First-principles data

r2SCAN meta-GGA predicts that Ge1 Si3 in No. 115 (-1.5% biaxial strain in the (001) plane) has a lattice constant a of 3.826 Å, a lattice constant c of 5.545 Å, a density of 3.210 g/cm³, a mean distance to the nearest neighbour of 2.354 Å, a shortest distance from Si to its first shell of neighbours of 2.346 Å and a longest distance from Si to its first shell of neighbours of 2.378 Å.
HSE03 predicts that CaHfIrAl in F-43m has a mean electron mass of 0.83 electron masses.